Simulation summary

triclinic BiIrSr2O6 in P-1 by DFT-r2SCAN (remark: not the ground state; doubtful) → heat of formation -1.9 eV/atom
Ta2PdSe6 in C2/m, Bi substituting for Se (site 2 of 3), 1 in 18 by r2SCAN+rVV10 → electronic density of states near the Fermi level (within about 0.4 eV) 0.267 states/eV per atom